First-principles data

| crystal | space group | theory | result |
|---|---|---|---|
| PbZn(SeO4)2 | R-3 | r²SCAN | energy separation between the two highest valence bands 0.00 eV |
| Y2GaAl | P21/m | r²SCAN | number of electrons in occupied 4d states per Y atom 1.9; centroid of the occupied Y 4d PDOS (E_F = 0) -1.41 eV; number of electrons in occupied 4s states per Ga atom 1.1; centroid of the occupied Ga 4s PDOS (E_F = 0) -6.25 eV; number of electrons in occupied 4p states per Ga atom 2.5; centroid of the occupied Ga 4p PDOS (E_F = 0) -1.79 eV |
| C5H6AgNO3 | P21 | r2SCAN+rVV10 | E_form -0.44 eV atom⁻¹ |
| Mg2Pd9Zn | P4/mmm | r²SCAN | modulus of rigidity 39.9 GPa; elastic modulus 110 GPa; Poisson ratio (ν) 0.38; theoretical density 9.91 g cm⁻³; hydrostatic bulk modulus 151 GPa; universal anisotropy index (5G_V/G_R + K_V/K_R − 6) 1.8 |
| Cs2ThPu3O12 | R-3 | r2SCAN+U | number of electrons in occupied 6d states per Pu atom 1.6; barycentre of the filled part of the Pu 6d band referenced to the valence band edge E_v -3.62 eV; number of electrons in occupied 5f states per Pu atom 4.7; barycentre of the filled part of the Pu 5f band referenced to the valence band edge E_v -2.01 eV; number of electrons in occupied 2p states per O atom 4.5; barycentre of the filled part of the O 2p band referenced to the valence band edge E_v -2.58 eV |
| Y5Mg5Fe4Al12Si6 | P4/mmm | r²SCAN | magnetization M 0.00 μ_B/atom |
| LaYCo | P21/m | r²SCAN | lanthanum electric field gradient (V_zz) -7.54 ×10²¹ V/m²; lanthanum electric field gradient (EFG) asymmetry parameter 0.03; modulus of the lanthanum nuclear quadrupole coupling e²Qq/h 37.5 MHz; highest-frequency La NQR line 8.04 MHz; yttrium electric field gradient (V_zz) 3.18 ×10²¹ V/m²; yttrium electric field gradient (EFG) asymmetry parameter 0.61 |
| C14H4N2O8Pb2 | C2/c | r2SCAN+rVV10 | elastic stiffness constant C44 6.1 GPa; elastic stiffness constant C55 6.8 GPa; elastic stiffness constant C66 16.7 GPa; elastic stiffness constant C15 -0.9 GPa; elastic stiffness constant C25 0.3 GPa; elastic stiffness constant C35 -1.8 GPa |
| CuGa2Te4 | P-42m | r2SCAN+rVV10 | real part of the dielectric constant at a wavelength of 633 nm 7.7; ε″(633 nm) 1.8 |
| Sc6Pd5Si | Cmmm | r²SCAN | real part of the dielectric constant at a wavelength of 633 nm -4.3; ε″(633 nm) 7.6 |
| SrNi6Ge4 | P-6m2 | r²SCAN | CIE L* 77; color coordinate a* 2; b* coordinate in CIELAB colour space 9; colour coordinate C* (CIELAB) 9 |
| YAgGe2 | P4/mmm | r²SCAN | volume 19.8 Å^3/atom |
| La2Pt3Ga2 | Cmcm | r²SCAN | ratio of absorption cross-section to particle volume for a small sphere suspended in water at wavelengths of 400 to 700 nm 14 μm²/μm³; ratio of absorption cross-section to particle volume for a small sphere suspended in water at wavelengths of 700 to 1350 nm 6.6 μm²/μm³ |
| Y5ScAs6 | C2/m | r²SCAN | ε_2^inter(3 eV) 10; ε_2^inter(5 eV) 9.4 |
| Sr2CeCrO6 | P21/c | r2SCAN+U | hole effective mass along the b axis 1.9 m₀; hole effective mass along a 2.2 m₀ |
| Np3As4 | I-43d | r²SCAN | volume 23.3 Å^3/atom |